{"compound": "third transition state in the aqueous cleavage of the Nb-N bond of NbO(OH)2-NHNbO(OH)2 (a cluster model of the oxidised surface of a nitride of Nb) by H2O2 (keeping its O-O bond)", "system": "3 further explicit waters, etchant at 1 mol/L, a path on which the metal first binds the new group; at this point: Nb-N breaks and H transfer", "method": "ωB97M-V/SMD//B3LYP-D4", "Wiberg bond order between the central Nb and the leaving N": 0.17, "IAO charge on the central Nb atom [e]": 1.81, "net atomic charge of the leaving N from IAO population analysis [e]": -0.95}